First-principles data

At the RPBE on r2SCAN geometries level, dissolved Co in W (space group Pm-3n) (remark: the same calculation in r2SCAN missed its lab check on differences between solutes) shows a Q_vac (equilibrium, from the most stable site) of 6.17 eV.
At the optB86b-vdW on r2SCAN geometries level, Ni in solid solution in Zr (zirconium) (space group P63/mmc) (remark: the same calculation in r2SCAN missed its lab check on differences between solutes) shows a Q_vac (equilibrium, from the most stable site) of 2.75 eV.